DFT results

monoclinic Al(NO3)3·6H2O [C2/c, #15] by HSE => ΔHf -0.97 eV/atom; vs experiment: Al(NO3)3(H2O)6 (phase not stated): formation enthalpy = -680.7 kcal/mol
cubic Laves phase LuCo2 [Fd-3m, #227] by r²SCAN => theoretical density 11.09 g/cm3, decomposition energy ΔEd (compound minus competing phases) -22 meV atom⁻¹, cohesive energy of the solid 4.79 eV/atom, electronic density of states at the Fermi level N(EF) 1.10 per eV per atom
orthorhombic LiCaTa2O6F(011) [Imma, #74] by r²SCAN => surface formation energy 1.15 J/m²
tetragonal V8O [P4_2/mnm, #136] by r²SCAN => shear modulus 71 GPa, E 191 GPa
rhombohedral HfBr [R-3m, #166] by r2SCAN+D4 => total magnetic moment per atom 0.00 μ_B/atom
Ba2CuScO4 [P4/mmm] by HSE => calculated direct band gap 3.53 eV, calculated band gap including spin-orbit coupling 3.40 eV
orthorhombic HfPS [Immm, #71] by HSE => ΔHf -1.41 eV/atom
rhombohedral Li2BaMg2Ge2 [R-3m, #166] by GGA-PBEsol => phonon-limited electrical resistivity at 300 K in the lowest-resistivity direction 68.62 μΩ cm, ρ_max/ρ_min over crystal directions 1.06, electron-phonon resistivity at 77 K in the Ziman approximation 12.15 μΩ cm, temperature coefficient of the phonon-limited resistivity at 300 K 0.363 % per K, electron mean free time in the Drude model at 300 K 27.6 fs, ħω_p (PBEsol) 1.59 eV
orthorhombic Sr2MgGe3 [Pnma, #62] by r²SCAN => volume per atom 27.2 Å^3/atom
monoclinic BaSr3Sn4O12 [Pm, #6] by r²SCAN => compression modulus 160 GPa
monoclinic TlY5Te5 [C2/m, #12] by Boltzmann equation in r2SCAN => relative coherence contribution to the lattice thermal conductivity at 300 K (BTE, r2SCAN) 3.09 %, mean relative phonon linewidth at 300 K (r2SCAN) 0.9 %
YAlS3 [Ama2] by HSE => calculated energy band gap 3.46 eV